Computed values

## the reaction Ru(tmm)(CO)3* → Ru(tmm)(CO)2* + CO* on Ru(0001) precovered with 10.1 O per nm², 1.59 nm² cell, tmm: trimethylenemethane
RPBE//rev-vdW-DF2 results
remark: the clean surface's value is doubtful
transition-state destabilization relative to the clean surface, both energies referenced to the gas (positive = less stable): 2.23 eV

## reaction Rh(acac)(cod)* → Rh(acac)* + cod* on Rh(111) precovered with 10.2 Si per nm², 1.57 nm² cell, acac: acetylacetonate, cod: 1,5-cyclooctadiene
rev-vdW-DF2 results
remark: this method missed its lab check on clean surfaces' barriers; the barrier may be far too high, as the path may not begin at the reactant's lowest pose; the surface itself rearranges; the clean surface's value is doubtful; only an estimate, as no saddle converged; it binds differently on the clean surface
transition-state destabilization relative to the clean surface, both energies referenced to the gas (positive = less stable): -0.82 eV

## decomposition of surface-bound MoO2I2 to surface-bound MoO2I and I on Mo(110) with 8.9 coadsorbed C atoms per nm², slab cell with a surface area of 1.12 nm²
optB88-vdW//rev-vdW-DF2 results
remark: the same calculation in rev-vdW-DF2 missed its lab check on clean surfaces' barriers; the layer has a lower arrangement that the search missed; the surface itself rearranges; the layer rearranges into a higher form than its reference, and a lower one may exist; may include a further rebuilding of the surface; the clean surface's value is doubtful; the top lies below the separated reactants or products
transition-state destabilization relative to the clean surface, both energies referenced to the gas (positive = less stable): -0.74 eV

## the reaction Ir(MeCp)(chd)* → Ir(cyclo[C(CH2)CHCHCHCH])(chd)* + H* on Ir(111) precovered with 1.2 (MeCp) per nm², 1.61 nm² cell, chd: 1,3-cyclohexadiene
r2SCAN+rVV10//rev-vdW-DF2 results
remark: the same calculation in rev-vdW-DF2 missed its lab check on clean surfaces' barriers; it binds differently on the clean surface
transition-state destabilization relative to the clean surface, both energies referenced to the gas (positive = less stable): 0.47 eV

## reaction Al(CH3)2Cl* → Al(CH3)2* + Cl* on Al-terminated θ-CuAl2(001) precovered with 2.2 acac per nm², 1.83 nm² cell, acac: acetylacetonate
r2SCAN+rVV10//rev-vdW-DF2 results
remark: the same calculation in rev-vdW-DF2 missed its lab check on clean surfaces' barriers; the layer has a lower arrangement that the search missed; the saddle has no imaginary mode on a rigid slab; the surface itself rearranges; it binds differently on the clean surface; the clean surface's cell may differ in width
transition-state destabilization relative to the clean surface, both energies referenced to the gas (positive = less stable): 0.16 eV

## the reaction SiI4* → SiI3* + I* on Si-terminated tetragonal MoSi2(112) precovered with 7.3 Si per nm², 1.24 nm² cell
optB88-vdW//rev-vdW-DF2 results
remark: the same calculation in rev-vdW-DF2 missed its lab check on clean surfaces' barriers; the search may have missed a lower arrangement of the layer; the clean surface was searched harder than the layer; it binds differently on the clean surface; the clean surface's value is doubtful
transition-state destabilization relative to the clean surface, both energies referenced to the gas (positive = less stable): 0.89 eV

## the reaction Al(C2H5)3* → Al(C2H5)2* + C2H5* on Al/Ni-terminated NiAl(110) precovered with 3.0 (Cp) per nm², 1.64 nm² cell
RPBE//rev-vdW-DF2 results
remark: it binds differently on the clean surface; the clean surface's cell may differ in width
transition-state destabilization relative to the clean surface, both energies referenced to the gas (positive = less stable): 2.03 eV

## the reaction HBr* → Br* + H* on Si-terminated C54-TiSi2(111) precovered with 18.4 Si per nm², 1.36 nm² cell
optB88-vdW//rev-vdW-DF2 results
remark: the same calculation in rev-vdW-DF2 missed its lab check on clean surfaces' barriers; the surface itself rearranges; the layer rearranges into a lower form than its reference; the layer is metastable; a lower path, on which other bonds change too, may exist; the clean surface's value is doubtful
transition-state destabilization relative to the clean surface, both energies referenced to the gas (positive = less stable): -0.19 eV